Simulation summary

Crystal & System & Functional & Remark & Initial-state Hf 4f core-level binding energy shift relative to the pristine crystal for an atom 3.2 Å from the defect center [eV] & Initial-state Hf 4f core-level binding energy shift relative to the pristine crystal for an atom 3.9 Å from the defect center [eV] & Initial-state Hf 4f core-level binding energy shift relative to the pristine crystal for an atom 4.1 Å from the defect center [eV] & Initial-state Hf 4f core-level binding energy shift relative to the pristine crystal for an atom 4.4 Å from the defect center [eV] \\
\hline
m-hafnia & Sn$_{Hf}$–Ta$_{Hf}$, net charge -1 e & r²SCAN & such values missed their lab check, which had only other elements & -0.06 & -0.34 & -0.34 & -0.07 \\